First-principles data

LaZn$_{2}$ in Fd$\bar{3}$m by r²SCAN → plasma frequency 4.45 eV, rms electron group velocity at E$_{F}$ 6.19 ×10⁵ m/s, figure of merit ρ$_{0λ}$ 15.8 ×10⁻¹⁶ Ω m²
Ni$_{6}$AuZn$_{2}$ in C2/m by r²SCAN → plasma frequency 4.60 eV, rms electron group velocity at E$_{F}$ 3.12 ×10⁵ m/s, figure of merit ρ$_{0λ}$ 10.4 ×10⁻¹⁶ Ω m², lowest free-carrier plasma energy 4.13 eV, max. plasma freq. 5.17 eV, product of resistivity and electron mean free path along the most favourable axis 8.42 ×10⁻¹⁶ Ω m²
Pr$_{2}$Bi in I4/mmm by r2SCAN+rVV10 → plasma frequency 2.91 eV, rms electron group velocity at E$_{F}$ 3.69 ×10⁵ m/s, figure of merit ρ$_{0λ}$ 24.4 ×10⁻¹⁶ Ω m², lowest free-carrier plasma energy 1.88 eV, max. plasma freq. 3.31 eV, product of resistivity and electron mean free path along the most favourable axis 19.9 ×10⁻¹⁶ Ω m²
Y$_{10}$Si$_{3}$Se$_{7}$ in C2/m by r²SCAN → plasma frequency 3.91 eV, rms electron group velocity at E$_{F}$ 6.81 ×10⁵ m/s, figure of merit ρ$_{0λ}$ 22.6 ×10⁻¹⁶ Ω m², lowest free-carrier plasma energy 3.66 eV, max. plasma freq. 4.10 eV, product of resistivity and electron mean free path along the most favourable axis 20.7 ×10⁻¹⁶ Ω m²